Computed values

| Compound | Case | Functional | Remark | ΔE_elec of reaction [eV] | Gibbs reaction energy at 200 °C, all gases at 1 bar each [eV] | Gibbs reaction energy at 300 °C, all gases at 1 bar each [eV] | Gibbs reaction energy at 400 °C, all gases at 1 bar each [eV] |
|---|---|---|---|---|---|---|---|
| reaction Ru(dmpd)2(g) + 28 O3(g) → Ru(s) + 14 CO2(g) + 11 H2(g) + 28 O2(g) | dmpd: 2,4-dimethylpentadienyl | optB88-vdW//rev-vdW-DF2 | this method missed its lab check, putting depositions too far uphill | -92.71 | -109.73 | -112.96 | -116.17 |